DFT results

Within r2SCAN+rVV10, PuS3 (P21/m) is found to have a mean Pu Bader volume of 18.0 Å³ and a mean S Bader volume of 25.3 Å³.
cubic perovskite RbPbF3 (Pm-3m) was studied in r2SCAN, where its mean Rb Bader volume equals 30.8 Å³, its mean Pb Bader volume equals 21.1 Å³ and its mean F Bader volume equals 19.3 Å³.
SnInZr4 (P4/mcc) was studied in r2SCAN, where its mean Zr Bader volume equals 20.6 Å³, its mean In Bader volume equals 27.2 Å³ and its mean Sn Bader volume equals 28.0 Å³.
Sc3Ir2Pt (P4/mmm) was studied in r2SCAN, where its mean Sc Bader volume equals 9.7 Å³, its mean Ir Bader volume equals 24.2 Å³ and its mean Pt Bader volume equals 24.3 Å³.
AgCa3O4 (Cmmm) was studied in r2SCAN, where its mean Ag Bader volume equals 16.4 Å³, its mean Ca Bader volume equals 11.4 Å³ and its mean O Bader volume equals 14.4 Å³.
Rh4Mo (I4/m) was studied in r2SCAN, where its mean Mo Bader volume equals 12.6 Å³ and its mean Rh Bader volume equals 14.4 Å³.
Within r2SCAN, GdNaAs2O7 (C2) is found to have a mean Na Bader volume of 9.3 Å³, a mean Gd Bader volume of 14.9 Å³, a mean As Bader volume of 7.8 Å³ and a mean O Bader volume of 17.5 Å³.
Within r2SCAN, La2CuGe (P21/m) is found to have a mean La Bader volume of 26.3 Å³, a mean Cu Bader volume of 22.8 Å³ and a mean Ge Bader volume of 29.9 Å³.
V12Ge3Sb (Pmmm) was studied in r2SCAN, where its mean V Bader volume equals 11.8 Å³, its mean Ge Bader volume equals 18.3 Å³ and its mean Sb Bader volume equals 22.0 Å³.
Within r2SCAN, Mg6CaSi2 (P4/mmm) is found to have a mean Ca Bader volume of 15.3 Å³, a mean Mg Bader volume of 16.7 Å³ and a mean Si Bader volume of 40.8 Å³.
Zn5RhSr2 (I4mm) was studied in r2SCAN, where its mean Sr Bader volume equals 21.9 Å³, its mean Rh Bader volume equals 25.8 Å³ and its mean Zn Bader volume equals 23.4 Å³.
Bi3Al2Cs3 (P21/m) was studied in r2SCAN+rVV10, where its mean Cs Bader volume equals 41.0 Å³, its mean Al Bader volume equals 14.1 Å³ and its mean Bi Bader volume equals 54.3 Å³.
(H3O)Cl·5H2O (Pbcm) was studied in r2SCAN+rVV10, where its mean O Bader volume equals 18.4 Å³, its mean H Bader volume equals 1.8 Å³ and its mean Cl Bader volume equals 33.3 Å³.
NpAg2K2Te4 (C2/m) was studied in r2SCAN+rVV10, where its mean K Bader volume equals 22.2 Å³, its mean Ag Bader volume equals 21.9 Å³, its mean Np Bader volume equals 22.1 Å³ and its mean Te Bader volume equals 43.2 Å³.
Within r2SCAN, Tl3LiF4 (Pmn21) is found to have a mean Li Bader volume of 3.0 Å³, a mean Tl Bader volume of 29.7 Å³ and a mean F Bader volume of 15.7 Å³.
Within r2SCAN+rVV10, Ba5AuP (P21/m) is found to have a mean Ba Bader volume of 49.4 Å³, a mean Au Bader volume of 52.2 Å³ and a mean P Bader volume of 43.2 Å³.
Li2U3O7(PO4)2 (I41/amd) was studied in r2SCAN, where its mean Li Bader volume equals 3.4 Å³, its mean U Bader volume equals 15.0 Å³, its mean P Bader volume equals 2.8 Å³ and its mean O Bader volume equals 17.2 Å³.
Al3TiZr12 (P4/mmm) was studied in r2SCAN, where its mean Zr Bader volume equals 20.7 Å³, its mean Ti Bader volume equals 18.2 Å³ and its mean Al Bader volume equals 24.7 Å³.
TbZn12 (I4/mmm) was studied in r2SCAN, where its mean Tb Bader volume equals 17.6 Å³ and its mean Zn Bader volume equals 14.9 Å³.
Within r2SCAN, RbK3N4O12 (R32) is found to have a mean Rb Bader volume of 27.6 Å³, a mean K Bader volume of 20.9 Å³, a mean N Bader volume of 6.1 Å³ and a mean O Bader volume of 18.2 Å³.
Within r2SCAN+U, VYbO3 (P-1) is found to have a mean Yb Bader volume of 12.3 Å³, a mean V Bader volume of 7.3 Å³ and a mean O Bader volume of 11.7 Å³.
Cu2Pt5Ni2 (C2/m) was studied in r2SCAN, where its mean Ni Bader volume equals 10.1 Å³, its mean Pt Bader volume equals 16.3 Å³ and its mean Cu Bader volume equals 10.3 Å³.
Ti5C4O (Immm) was studied in r2SCAN, where its mean Ti Bader volume equals 7.9 Å³, its mean C Bader volume equals 12.5 Å³ and its mean O Bader volume equals 11.0 Å³.
Within r2SCAN, Zn2Ir2Co2TiZr (P-4m2) is found to have a mean Zr Bader volume of 12.1 Å³, a mean Ti Bader volume of 9.0 Å³, a mean Co Bader volume of 13.2 Å³, a mean Ir Bader volume of 21.3 Å³ and a mean Zn Bader volume of 11.5 Å³.
Within r2SCAN+rVV10, Pb5SrBr12 (C2/m) is found to have a mean Sr Bader volume of 19.5 Å³, a mean Pb Bader volume of 25.5 Å³ and a mean Br Bader volume of 40.1 Å³.
PdRhTa (Cmcm) was studied in r2SCAN, where its mean Ta Bader volume equals 12.9 Å³, its mean Rh Bader volume equals 17.2 Å³ and its mean Pd Bader volume equals 16.1 Å³.
Within r2SCAN+U, IrCuLa2O6 (C2/m) is found to have a mean La Bader volume of 17.9 Å³, a mean Cu Bader volume of 8.9 Å³, a mean Ir Bader volume of 12.0 Å³ and a mean O Bader volume of 11.6 Å³.
Au4Ge2Bi3 (P-1) was studied in r2SCAN, where its mean Au Bader volume equals 23.8 Å³, its mean Ge Bader volume equals 17.5 Å³ and its mean Bi Bader volume equals 25.3 Å³.
Rb(N2)(N3) (Pmmn) was studied in r2SCAN+rVV10, where its mean Rb Bader volume equals 26.9 Å³ and its mean N Bader volume equals 16.2 Å³.
Within r2SCAN+rVV10, C17H16O5 (P-1) is found to have a mean C Bader volume of 9.5 Å³, a mean H Bader volume of 6.3 Å³ and a mean O Bader volume of 15.3 Å³.
Within r2SCAN, NiMo6Te8 (P1) is found to have a mean Ni Bader volume of 14.0 Å³, a mean Mo Bader volume of 15.3 Å³ and a mean Te Bader volume of 33.1 Å³.
Within r2SCAN, Ir2ZrY2 (Immm) is found to have a mean Y Bader volume of 16.1 Å³, a mean Zr Bader volume of 19.2 Å³ and a mean Ir Bader volume of 29.8 Å³.